DFT results

Crystal	Space group	System	Theory	Remark	Result
trigonal Te	-	Li in an interstitial position (Liᵢ)	r2SCAN+rVV10	-	QTAIM charge of the Li atom with the defect in the +1 charge state 0.88 e
monoclinic HfO₂	P2₁/c, no. 14	Li incorporated on the Hf sublattice (LiHf)	r2SCAN	this charge state isn't settled	QTAIM charge of the Li atom with the defect in the +1 charge state 0.90 e; QTAIM charge of the Li atom with the defect in the -1 charge state 0.91 e; QTAIM charge of the Li atom with the defect in the -3 charge state 0.91 e